First-principles data

According to PET-OMat-S (machine-learned potential), tetragonal ordered Rb1.5K0.5O (space group P-4m2) has a G_VRH of 11.76 GPa, a VRH Young's modulus of 30.70 GPa, an elastic tensor component C11 of 42.03 GPa, an elastic tensor component C12 of 29.85 GPa, an elastic tensor component C13 of 6.86 GPa and an elastic tensor component C33 of 65.47 GPa. According to MACE-MPA-0 (machine-learned potential), orthorhombic Zr2Nb2CB3 (space group Cmmm) has a G_VRH of 142.1 GPa, a VRH Young's modulus of 355.5 GPa, a Poisson's ratio (Hill) of 0.251, an aggregate compressional wave velocity V_P of 8.101 km/s, a v_t (polycrystal) of 4.673 km/s and a Debye temperature Θ_D from the average sound velocity of 654.2 K. At the Stillinger-Weber (force field) level, rhombohedral ordered Cd0.8Hg0.2S0.8Se0.2 (space group R3m) shows a G_VRH of 35.51 GPa, a VRH Young's modulus of 88.89 GPa, an elastic tensor component C11 of 109.8 GPa, an elastic tensor component C12 of 35.22 GPa, an elastic tensor component C13 of 32.87 GPa and an elastic tensor component C33 of 114.8 GPa. According to SevenNet-l3i5 (machine-learned potential), SrPdF6 (space group Fm-3m) has a G_VRH of 12.59 GPa, a VRH Young's modulus of 34.88 GPa, an elastic tensor component C11 of 109.8 GPa, an elastic tensor component C12 of 20.79 GPa, an elastic tensor component C44 of 3.37 GPa and a Poisson's ratio (Hill) of 0.385. According to DFT (PBEsol), monoclinic CaLa2TiO6 (space group C2/m) has a G_VRH of 51.05 GPa, a VRH Young's modulus of 136.7 GPa, a Poisson's ratio (Hill) of 0.339, an aggregate compressional wave velocity V_P of 6.037 km/s and a v_t (polycrystal) of 2.981 km/s. According to GFN1-xTB (tight binding), cubic Be4Se3O (space group P-43m) has a G_VRH of 65.22 GPa, a VRH Young's modulus of 158.8 GPa, a frequency of the highest optical mode at Γ in the computed cell of 652.4 cm^-1, a Poisson's ratio (Hill) of 0.217, an aggregate compressional wave velocity V_P of 6.665 km/s and a v_t (polycrystal) of 4.006 km/s. According to SevenNet-0 (machine-learned potential), tetragonal ordered Mg0.2Hg0.8Se0.4Te0.6 (space group I-4m2) has a G_VRH of 9.54 GPa, a VRH Young's modulus of 26.30 GPa, an elastic tensor component C11 of 48.43 GPa, an elastic tensor component C12 of 24.95 GPa, an elastic tensor component C13 of 33.35 GPa and an elastic tensor component C33 of 45.61 GPa. At the PET-OMAD-S (machine-learned potential) level, ScTi7 (space group P-6m2) shows a G_VRH of 38.35 GPa, a VRH Young's modulus of 101.8 GPa, a frequency of the highest optical mode at Γ in the computed cell of 252.6 cm^-1, an enthalpy of mixing ΔH_mix with respect to pure P63/mmc titanium and P63/mmc scandium of 40.01 meV per atom, a Poisson's ratio (Hill) of 0.327 and an aggregate compressional wave velocity V_P of 5.731 km/s. According to DFT (PBEsol), orthorhombic ordered SrAuAs0.75P0.25 (space group Imm2) has a G_VRH of 21.78 GPa, a VRH Young's modulus of 56.05 GPa, a frequency of the highest optical mode at Γ in the computed cell of 309.4 cm^-1, a formation energy referenced to the Cmc21 phases of SrAuP and SrAuAs of 0.874 meV per atom, a Poisson's ratio (Hill) of 0.287 and an aggregate compressional wave velocity V_P of 3.065 km/s. According to DFT (PBEsol), tetragonal MgAg2SiS4 (space group I-42m) has a G_VRH of 18.05 GPa, a VRH Young's modulus of 49.75 GPa, an elastic tensor component C11 of 84.09 GPa, an elastic tensor component C12 of 61.39 GPa and an elastic tensor component C13 of 59.28 GPa. According to SevenNet-0 (machine-learned potential), cubic MoCo2 (space group Fd-3m) has a G_VRH of 63.72 GPa, a VRH Young's modulus of 177.0 GPa, an elastic tensor component C11 of 329.9 GPa, an elastic tensor component C12 of 233.4 GPa, an elastic tensor component C44 of 76.78 GPa and a Poisson's ratio (Hill) of 0.389. According to MACE-MPA-0 (machine-learned potential), tetragonal ordered Mo0.5W0.5Pt4 (space group P4/m) has a G_VRH of 106.5 GPa, a VRH Young's modulus of 284.5 GPa, a frequency of the highest optical mode at Γ in the computed cell of 166.1 cm^-1, a formation energy referenced to the I4/m phases of MoPt4 and WPt4 of -1.245 meV per atom, a Poisson's ratio (Hill) of 0.335 and an aggregate compressional wave velocity V_P of 4.669 km/s. According to DFT (PBEsol), tetragonal TiTa2Mo5 (space group I4/mmm) has a G_VRH of 79.21 GPa, a VRH Young's modulus of 214.0 GPa, an elastic tensor component C11 of 390.7 GPa, an elastic tensor component C12 of 162.3 GPa, an elastic tensor component C13 of 164.8 GPa and an elastic tensor component C33 of 389.1 GPa. At the PET-OMat-S+D3(BJ) (machine-learned potential) level, rhombohedral ZnSiN2 (space group R-3m) shows a G_VRH of 94.04 GPa, a VRH Young's modulus of 251.5 GPa, an elastic tensor component C11 of 512.9 GPa, an elastic tensor component C12 of 144.4 GPa, an elastic tensor component C13 of 132.8 GPa and an elastic tensor component C33 of 476.3 GPa. At the PET-OMat-S (machine-learned potential) level, Ti2TaN3 (space group Immm) shows a G_VRH of 144.1 GPa, a VRH Young's modulus of 368.3 GPa, a Poisson's ratio (Hill) of 0.278, an aggregate compressional wave velocity V_P of 7.309 km/s, a v_t (polycrystal) of 4.051 km/s and a Debye temperature Θ_D from the average sound velocity of 622.6 K. At the rVV10 level, Ge2Bi2S2Te3 (space group R3m) shows a G_VRH of 15.08 GPa, a VRH Young's modulus of 39.41 GPa, an elastic tensor component C11 of 62.81 GPa, an elastic tensor component C12 of 29.88 GPa and an elastic tensor component C13 of 23.83 GPa.